[DFT (PBE)] ordered Si₀.₅Ge₂.₅N₄ in Cc, -1.6% biaxial strain parallel to (001): mean electron effective mass = 0.32 electron masses
[DFT (PBE)] O₅Sn₂Zn₃ in Imm2: mean electron effective mass = 0.54 electron masses
[GFN1-xTB (tight binding)] AlB₄N₅ in R3m: mean electron effective mass = 2.51 electron masses
[DFT (PBEsol)] As₂Ba₂Ca in Cmc2₁, +1.2% biaxial strain parallel to (001): mean electron effective mass = 0.37 electron masses
[DFT (PBE)] Sr2AlNbO6 in P4/mmm: mean electron effective mass = 0.40 electron masses
[DFT (PBEsol)] BiCl₉Cs₃Sb in P3m1: mean electron effective mass = 0.52 electron masses
[AM05] GaAlO3 in R32: mean electron effective mass = 0.33 electron masses
[DFT (PBE)] AsGa₇P₆ in Imm2, -2% axial strain in the [100] direction (remark: doubtful): mean electron effective mass = 0.19 electron masses
[WC] GeO₆Si₂ in C2: mean electron effective mass = 0.55 electron masses
[DFT (LDA)] In3GaSe2S2 in P3m1: mean electron effective mass = 0.11 electron masses
[DFT (LDA)] 8H-zinc sulphide: mean electron effective mass = 0.16 electron masses [expt.: ZnS (phase not stated): electron mass = 0.28 m_e (300 K)]
[PBE+D3(BJ)] magnesium diselenite (MgSe₂O₅) in C2/c: mean electron effective mass = 1.67 electron masses
[DFT (PBEsol)] ordered In₀.₄Ga₀.₆P₀.₄As₀.₆ in Imm2, -4.5% axial strain in the [001] direction: mean electron effective mass = 0.04 electron masses
[DFT (PBEsol)] Ga₂N₇Y₅ in R3m: mean electron effective mass = 0.18 electron masses
[SCAN] GaIn₃N₇Sc₃ in R3m, (0001) in-plane biaxial strain of +2.25%, no out-of-plane cell relaxation: mean electron effective mass = 0.32 electron masses
[DFT (r2SCAN)] LaO₄ScZn in I4mm: mean electron effective mass = 0.69 electron masses